Calculated properties

Crystal, Symmetry, Theory, Remark, Result
AuIr₅S₈, F-43m, DFT-r2SCAN, -, calculated electronic band gap E_g with SOC included 0.00 eV
Cu₇Si, Fm-3m, DFT-r2SCAN, without LO-TO splitting, maximum zone-center phonon frequency (no LO-TO splitting) 287 1/cm